- Y2AuCuSi2 [P-6m2], (11-20) surface, 4.2 Å film: DFT (r2SCAN) electron affinity 3.7 eV
- K3InBr4 [I4/mmm], (100) surface, 6.5 Å film: r2SCAN+D3(BJ)-ATM electron affinity 1.2 eV
- AlInSe2 [R3m, no. 160], (11-20) slab, t_film = 3.7 Å: DFT (PBEsol) electron affinity 4.8 eV
- CrITe2 [C2/m, no. 12], ultrathin sheet, 1L: DFT (LDA) electron affinity 4.6 eV
- AuSbTe [C2/c], (110) surface, 4.2 Å film: DFT (r2SCAN) electron affinity 3.9 eV
- Hg3MgTe5Zn [R3m, no. 160], (11-20) slab, t_film = 4.5 Å: DFT (r2SCAN) electron affinity 3.5 eV
- Ag2InGaSe2Te2 [C2], (100) surface, 15.6 Å film: HSEsol electron affinity 5.0 eV
- BC3Sc3 [P4/mmm, no. 123], (1 1 0) slab, t_film = 4.7 Å: r2SCAN+rVV10 electron affinity 3.5 eV
- bismuth fluoride (BiF3) [Pnma, no. 62], (1 0 0) slab, t_film = 6.5 Å: AM05 electron affinity 2.8 eV
- As3In6P2Sb [P2/m, no. 10], (1 1 0) slab, t_film = 3.4 Å: DFT (LDA) electron affinity 4.7 eV
- As2Ga3P [Cmc2_1, no. 36], (0 1 0) slab, t_film = 10.2 Å: optB88-vdW electron affinity 3.8 eV
- InGaSeTe, sheet: DFT (LDA) (remark: doubtful) electron affinity 5.2 eV
- B2GaP3 [Imm2, no. 44], (1 0 0) slab, t_film = 6.7 Å: r2SCAN+SOC electron affinity 4.8 eV
- CrLiSe2 [P-3m1, no. 164], (10-10) slab, t_film = 9.5 Å: hybrid DFT (HSE06) electron affinity 5.0 eV
- GaInS2 [Cm, no. 8], ultrathin sheet, 3-layer: HSE03 (remark: doubtful) electron affinity 3.4 eV
- BiInSe3 [Pnma], (001) surface, 13.5 Å film: hybrid DFT (HSE06) electron affinity 4.0 eV